Simulation summary

At the HISS level, V_O near the a-ZrO₂/a-Al₂O₃ interface (4.1 Å into the amorphous Al2O3 from interface 1, at a site bonded to 3 Al) (remark: one site in one model; a nearby site is lower; a lower state of another sort isn't counted; includes a wider rearrangement of the stack; not converged with the cell's size; a lower structure may be missing; the same calculation in HSE06 missed its lab check) shows a trap energy ET − EV for the +2/+1 transition, with respect to the a-ZrO₂ valence band of 4.88 eV.